When YAlO3 [I4/mcm] (at 2 GPa) is calculated with GGA-PBEsol, the ΔH relative to R-3c is 18.84 meV/atom.